Computed values

compound; space group; system; functional; remark; result
VW8Mo4; R-3m; (10-11) surface, 3.8 Å film; DFT (PBEsol); -; average DOS within approximately ±0.2 eV of the Fermi level 1.181 states/eV per atom
CaYPd4Al2; P-6m2; (11-20) surface, 6.5 Å film; DFT (r2SCAN); -; "avg. NN distance rNN 2.629 Å; film thickness (nucleus to nucleus) 4.616 Å; shortest interatomic distance 2.505 Å"
trigonal Au3In3BiSb2; No. 156; -; PET-MAD-S 1.6 (machine-learned potential); -; min. optical phonon freq. at Γ (imag. as negative) 16.80 cm⁻¹
hexagonal CoNiAs; No. 189; (10-10) facet, slab thickness = 15.6 Å; DFT (PBEsol); -; surface energy γ 1.66 J/m²
SbTeCl; P3m1; sheet, 3 layers; LDA+SOC; doubtful; work function φ 6.77 eV
monoclinic Sc4Si2TeSe; No. 10; -; PET-OMat-S (machine-learned potential); -; mixing enthalpy with respect to R-3m Sc2SiTe and R-3m Sc2SiSe 16.17 meV atom⁻¹
In7GaP4As4; R3m; neutral P interstitial, 48-atom cell, from the pure elements; DFT (PBEsol); -; ΔEf 2.30 eV
orthorhombic Ta3W2Mo; No. 65; neutral antisite molybdenum on the tantalum sublattice (next to 2 Mo and 6 W), supercell of 36 atoms; DFT (r2SCAN); -; average DOS within approximately ±0.4 eV of the Fermi level 0.679 states/eV per atom
hexagonal CaCu2Si; No. 194; -; optB88-vdW; doubtful; average DOS within approximately ±0.4 eV of the Fermi level 0.343 states/eV per atom
trigonal MgPb2SSe2; No. 156; (11-20) facet, slab thickness = 10.2 Å; sX-LDA; -; ionization potential 5.25 eV
tetragonal Yb2Pd2In; No. 127; neutral ytterbium vacancy, supercell of 40 atoms; DFT (r2SCAN); -; "mean outward NN displacement Δr around the defect -0.089 Å; displacement d_max of the most displaced host atom 0.200 Å"
LaFe2Si; R3m; (11-20) surface, 7.8 Å film; HSE12s; doubtful; work function φ 3.65 eV